A (11-20) slab of HfTaNb (P3m1, trigonal) (film 11.7 angstroms in thickness) was studied in DFT (PBEsol), where its density of states within about 0.2 eV of the Fermi level equals 1.425 states/eV per atom.
Within vdW-DF-cx, a 2D slab of NbMoS2Se2 (C2/m, monoclinic) (2L) is found to have a density of states within about 0.2 eV of the Fermi level of 0.559 states/eV per atom.
Cr2CoB2 (P4/mbm) was studied in r2SCAN meta-GGA, where its density of states within about 0.2 eV of the Fermi level equals 0.505 states/eV per atom, its spin polarisation near the Fermi level equals 44.92 % and its largest spin moment on one atom equals 1.731 μB.
Within r2SCAN meta-GGA, Fe2Pt2PdNi (Cm, monoclinic) is found to have a density of states within about 0.2 eV of the Fermi level of 0.612 states/eV per atom, a spin polarisation near the Fermi level of -62.35 % and a largest spin moment on one atom of 3.449 μB.
Within r2SCAN meta-GGA, Zr2FeSi2 (C2/m, monoclinic) is found to have a density of states within about 0.2 eV of the Fermi level of 0.484 states/eV per atom.
Within DFT (PBEsol), Rh8Co (I4/mmm, tetragonal) (remark: not the ground state) is found to have a density of states within about 0.2 eV of the Fermi level of 1.407 states/eV per atom, a spin polarisation near the Fermi level of 8.28 %, a shear modulus (Hill average) of 164.6 GPa, a Young's modulus (Hill average) of 413.0 GPa, an elastic constant C11 of 525.0 GPa and an elastic constant C12 of 119.3 GPa.
Within DFT (PBEsol), K2N2Cl (C2/m, monoclinic) is found to have a density of states within about 0.2 eV of the Fermi level of 0.527 states/eV per atom, a shear modulus (Hill average) of 10.57 GPa, a Young's modulus (Hill average) of 26.96 GPa, a Poisson's ratio (Hill average) of 0.275, a longitudinal speed of sound in a polycrystal of 4.080 km/s and a transverse speed of sound in a polycrystal of 2.273 km/s.
A (100) slab of Pt4Cu3 (I4/mmm, tetragonal) (film 4.1 angstroms in thickness) was studied in r2SCAN meta-GGA, where its density of states within about 0.2 eV of the Fermi level equals 1.119 states/eV per atom.
Hf5Te4 (I4/m, tetragonal) was studied in r2SCAN meta-GGA, where its density of states within about 0.2 eV of the Fermi level equals 0.556 states/eV per atom.
Within DFT (PBEsol), a (010) slab of Hf3NbCN2 (Imm2, orthorhombic) (film 6.8 angstroms in thickness) is found to have a density of states within about 0.2 eV of the Fermi level of 0.430 states/eV per atom.
Within HSE06 hybrid DFT, the (100) surface of MgZr2Sn (I4/mmm) (6.5 Å film) is found to have a density of states within about 0.2 eV of the Fermi level of 0.546 states/eV per atom.
Within SG4, BaCu4P2 (R-3m) is found to have a density of states within about 0.2 eV of the Fermi level of 0.282 states/eV per atom.
Within SOGGA, a (100) slab of CaZn3Al (I4mm, tetragonal) (film 6.2 angstroms in thickness) is found to have a density of states within about 0.2 eV of the Fermi level of 0.630 states/eV per atom.
Within rVV10, a sheet of TaSn2SSe5 (Cm) (1 layer) is found to have a density of states within about 0.2 eV of the Fermi level of 0.209 states/eV per atom.
CsCuCoS2 (I-4m2, tetragonal) was studied in DFT (PBEsol), where its density of states within about 0.2 eV of the Fermi level equals 0.813 states/eV per atom, its spin polarisation near the Fermi level equals -50.92 % and its largest spin moment on one atom equals 1.831 μB.
Within DFT (PBEsol), a (100) slab of Pt2Cu5Ge (Pbam, orthorhombic) (film 5.2 angstroms in thickness) (remark: doubtful) is found to have a density of states within about 0.2 eV of the Fermi level of 0.394 states/eV per atom.